| compound | symmetry | method | result |
|---|---|---|---|
| Cs3Ag3Bi2 | I-43m | r2SCAN+rVV10 | mean atomic volume 37.9 Å³ per atom |
| rhombohedral Ni3CoMnSc | R3m | r2SCAN | volumetric mass density 7.21 g/cm3; energy above the lowest-energy combination of other phases 11 meV/atom; cohesive energy Ec 4.66 eV/atom; total DOS at the Fermi energy 0.45 per eV per atom |